compound & symmetry & method & result \\
\hline
1T-PtS2 & P-3m1 & HSE06 with spin-orbit coupling & inversion energy by HSE06 (negative if inverted) 2.03 eV; band gap by HSE06 with spin-orbit coupling 0.86 eV; topological band gap by HSE06 0.00 eV \\
Bi2P2S3 & R-3m & HSE06 with spin-orbit coupling & inversion energy by HSE06 (negative if inverted) -1.25 eV; band gap by HSE06 with spin-orbit coupling 0.00 eV; topological band gap by HSE06 0.00 eV \\
cubic CdO2 & Pa-3 & HSE06 with spin-orbit coupling & inversion energy by HSE06 (negative if inverted) 3.23 eV; band gap by HSE06 with spin-orbit coupling 3.16 eV; topological band gap by HSE06 0.00 eV \\
TaIBr$_4$ & Pmmn & HSE06 with spin-orbit coupling & inversion energy by HSE06 (negative if inverted) 2.89 eV; band gap by HSE06 with spin-orbit coupling 2.88 eV; topological band gap by HSE06 0.00 eV \\
Pd$_2$Se$_3$ & Pmmn & HSE06 with spin-orbit coupling & inversion energy by HSE06 (negative if inverted) 2.16 eV; band gap by HSE06 with spin-orbit coupling 0.81 eV; topological band gap by HSE06 0.00 eV \\
scrutinyite-type SnO$_2$ & - & HSE06 with spin-orbit coupling & inversion energy by HSE06 (negative if inverted) 3.12 eV; band gap by HSE06 with spin-orbit coupling 3.12 eV; topological band gap by HSE06 0.00 eV \\
rhombohedral Sb & - & HSE06 with spin-orbit coupling & inversion energy by HSE06 (negative if inverted) -1.69 eV; band gap by HSE06 with spin-orbit coupling 0.00 eV \\
PbAuO$_2$ & P$\bar{1}$ & HSE06 with spin-orbit coupling & inversion energy by HSE06 (negative if inverted) 1.97 eV; band gap by HSE06 with spin-orbit coupling 1.19 eV; topological band gap by HSE06 0.00 eV \\